We ran ωB97X-D3(BJ) on gaseous Ir(SiH3)(acac)2 (acac: acetylacetonate) and found that its dipole moment is 1.24 D. We ran ωB97X-D3(BJ) on gaseous Cu(CH3NC(CH2)NCH3) and found that its dipole moment is 0.67 D.